Calculated properties

Ti₂RhPtGa₂ [P6̄m2, #187], neutral antisite gallium on the titanium sublattice, 36-atom simulation cell by DFT (r2SCAN) → mean outward shift of the defect site's first shell of neighbours 0.005 Å, largest shift of a host atom 0.107 Å
Zr [Fm3̄m, #225], hafnium at a substitutional site, site fraction 1/27 by DFT (r2SCAN) → substitution energy 0.10 eV
SrNbO3 [Pnma], (001) surface, 11.3 Å film by DFT (r2SCAN) → work function 2.79 eV
CoAuSn4 [P4/mmm] by r2SCAN+rVV10 → volume 21.8 Å³/atom
ordered Hf₀.₅Ti₁.₅P [I4mm, #107], neutral phosphorus vacancy (next to 4 Hf and 5 Ti), 30-atom simulation cell by DFT (PBEsol) → density of states within about 0.4 eV of the Fermi level 0.690 states/eV per atom
SrRu₂GeAs [I4mm, #107] by PET-OMAD-S (machine-learned potential) → shear modulus (Hill average) 60.53 GPa, Young's modulus (Hill average) 149.4 GPa, elastic constant C11 200.0 GPa, elastic constant C12 62.71 GPa, elastic constant C13 56.29 GPa, elastic constant C33 119.4 GPa
NbSeBr₃ [P2/c, #13], neutral bromine vacancy (site 3 of 3), 40-atom simulation cell by HSE06+SOC (remark: doubtful) → calculated widest gap near the Fermi level 1.378 eV
LiO (112̄0) [P6̄m2, #187], 7.8 Å thick layer by r2SCAN+D4 → ionization energy 4.09 eV
Fe₄Zn₃, thin (001)-oriented layer, slab thickness ca. 10 Å, Miller indices {100} referred to the underlying cubic lattice by hybrid DFT (HSE06) → density of states within about 0.2 eV of the Fermi level 0.345 states/eV per atom, spin polarisation near the Fermi level -21.61 %, largest spin moment on one atom 2.934 μB
Sr₅Sn₃ [Fmmm, #69], arsenic-on-tin substitution (8-fold site), site fraction 1/12 by DFT (r2SCAN) → lattice constant a 12.12 Å, lattice constant b 12.13 Å, lattice constant c 16.32 Å, mean distance from the doped site to its 8 nearest neighbours 3.530 Å, change in volume per atom -1.365 %
ZrSnPt₂S₈ [P3m1, #156], neutral interstitial lithium atom, 36-atom simulation cell by r2SCAN+rVV10 → largest shift of a host atom 0.216 Å
Ni₄PdAl₃ [P4/mmm, #123] by DFT (PBEsol) → density of states within about 0.4 eV of the Fermi level 0.420 states/eV per atom
Pd2In3 [P-3m1], Fe substituting for Pd, 1 in 12 by DFT (r2SCAN) (remark: doubtful) → density of states within about 0.4 eV of the Fermi level 0.326 states/eV per atom
ZnCd₅Se₃Te₃ [Pm, #6] by hybrid DFT (HSE06) → calculated band gap 1.10 eV
CePdP [P63/mmc], (11-20) surface, 4.1 Å film by DFT (r2SCAN) (remark: doubtful: it includes the strain energy of another functional's geometry) → surface energy 1.25 J/m2
Cd₄HgS₄Se [P1, #1], bismuth-on-sulfur substitution (site 4 of 4), site fraction 1/12 by DFT (r2SCAN) → calculated gap between filled and empty levels 0.138 eV